DFT results

We ran DFT-HSE06 on γ-MnO2 (C2/m) and found that its ΔHf is -1.63 eV/atom. When MnO2 (rutile (β), P42/mnm) is measured, the formation enthalpy is -124.64 kcal/mol. We ran DFT-r2SCAN on Rh2AlSi (Fm-3m) and found that its ΔHf is -0.84 eV/atom. When MgBe2Cl6 (C2/c) is calculated with DFT-r2SCAN, the ΔHf is -1.77 eV/atom. When Cs2SbAs2 (C2/m) is calculated with r²SCAN+rVV10, the ΔHf is -0.48 eV/atom. When Th2AsON (P3m1) is calculated with r²SCAN+rVV10, the ΔHf is -2.57 eV/atom. When Nb7B6C3 (Cmmm) is calculated with DFT-r2SCAN, the ΔHf is -0.77 eV/atom. We ran DFT-r2SCAN on Ca3Y6Cu5Si5 (R3m) and found that its ΔHf is -0.56 eV/atom. We ran r²SCAN+rVV10 on Ba4BiAsO (I4mm) and found that its ΔHf is -1.77 eV/atom. When Li2SrOBr2 (Cmc2_1) is calculated with DFT-r2SCAN, the ΔHf is -2.12 eV/atom. We ran r²SCAN+D4 on LuCdCI (P-3m1) and found that its ΔHf is -0.43 eV/atom. When CuZnP (P6_3mc) is calculated with DFT-r2SCAN, the ΔHf is -0.18 eV/atom. When BaMgGa (P4/nmm) is calculated with DFT-r2SCAN, the ΔHf is -0.37 eV/atom. When AgTeS (P2_13) is calculated with DFT-PBEsol, the ΔHf is -0.01 eV/atom. When Mg9NiCu8Sn9 (P31m) is calculated with DFT-r2SCAN, the ΔHf is -0.20 eV/atom. When Ba2PaS6 (I-4m2) is calculated with DFT-r2SCAN, the ΔHf is -1.78 eV/atom. We ran DFT-r2SCAN on zinc chromate(VI) (Cmcm) and found that its ΔHf is -1.77 eV/atom.